Calculated properties

When NiAs-type zirconium monotelluride is calculated with SevenNet-l3i5 (machine-learned potential), the energy of formation is -0.8 eV per atom.
When nickel monogermanide in #166 is calculated with DFT-LDA, the energy of formation is 0.0 eV per atom.